Calculated properties

compound	case	functional	remark	⁷¹Ga QCC (C_Q) [MHz]	electric field gradient asymmetry parameter
amorphous InGaZnO4 with a low mass density of 5.24 g cm⁻³	Ga atom (bonded to 5 O; 2.04 Å from the defect) at an O vacancy holding one H (charge +1; as H on metal; the missing O was bonded to 2 In and 1 Ga; nearest metals In at 2.0 Å, Ga at 2.0 Å, In at 2.1 Å, Ga at 3.0 Å and In at 3.5 Å)	DFT-r2SCAN	such values missed their lab check; a learned potential made the glass; the sign means little, as η is near 1	10.7	0.98